{"formula": "amorphous InGaZnO₄ with a low mass density of 5.53 g cm⁻³", "case": "O atom (bonded to 1 In, 1 Ga and 2 Zn; to 2 Ga and 3 Zn without the defect; 2.97 Å from the defect) at interstitial H (charge +1; as a hydroxyl; nearest metals In at 2.5 Å, Zn at 2.6 Å, In at 2.6 Å, Zn at 2.7 Å and Ga at 2.9 Å)", "xc": "HSE06 on r²SCAN geometries", "remark": "such values missed their lab check; a learned potential made the glass; includes a lasting rearrangement of the glass", "C_Q(¹⁷O) [MHz]": -3.38}